Calculated properties

NiGaSi2O6 (space group R3), R3 order with 50% unlike pairs / PBEsol+DMFT / largest lasting moment of a d shell in the paramagnet 1.872 μB / largest instantaneous moment of a d shell 1.910 μB
Ir2CoPdSi2 (space group P3m1) / PBEsol+DMFT / largest lasting moment of a d shell in the paramagnet 1.086 μB / largest instantaneous moment of a d shell 1.635 μB / mass enhancement of the quasiparticles 1.933
NiSi (space group Pmmn), +3.6% shear strain between [100] and [001] / PBEsol+DMFT / largest lasting moment of a d shell in the paramagnet 0.036 μB / largest instantaneous moment of a d shell 0.968 μB / mass enhancement of the quasiparticles 1.112
TiSe2 (space group P63mc), -3% biaxial strain in the (0001) plane / PBEsol+DMFT / largest lasting moment of a d shell in the paramagnet 0.083 μB / largest instantaneous moment of a d shell 1.490 μB / mass enhancement of the quasiparticles 1.108
triclinic Fe10CoPt (space group #2) / PBEsol+DMFT / largest lasting moment of a d shell in the paramagnet 2.181 μB / largest instantaneous moment of a d shell 2.564 μB
hexagonal copper chromium disulfide (space group #194) / PBEsol+DMFT / largest lasting moment of a d shell in the paramagnet 3.066 μB / largest instantaneous moment of a d shell 3.282 μB
orthorhombic manganese tetraboride (space group #71), ε_biax = +2.4% in the (100) plane / PBEsol+DMFT / largest lasting moment of a d shell in the paramagnet 0.436 μB / largest instantaneous moment of a d shell 1.812 μB / mass enhancement of the quasiparticles 1.831
Co6AlGa (space group P4/mmm), +0.75% biaxial strain in the (110) plane / PBEsol+DMFT / largest lasting moment of a d shell in the paramagnet 0.842 μB / largest instantaneous moment of a d shell 1.603 μB / mass enhancement of the quasiparticles 2.028
orthorhombic MgV2O5 (space group #63), ε_[001] = -1.2%, uniaxial / PBEsol+DMFT / largest lasting moment of a d shell in the paramagnet 1.020 μB / largest instantaneous moment of a d shell 1.595 μB
hexagonal Mg2NiAl (space group #194), ε_[1-100] = -1.5%, uniaxial / PBEsol+DMFT / largest lasting moment of a d shell in the paramagnet 0.028 μB / largest instantaneous moment of a d shell 0.900 μB / mass enhancement of the quasiparticles 1.065
cubic MnNi7 (space group #225), under 8 GPa pressure / PBEsol+DMFT / largest lasting moment of a d shell in the paramagnet 3.437 μB / largest instantaneous moment of a d shell 3.614 μB
tetragonal Mn2Au3 (space group #139) / PBEsol+DMFT / largest lasting moment of a d shell in the paramagnet 3.831 μB / largest instantaneous moment of a d shell 3.925 μB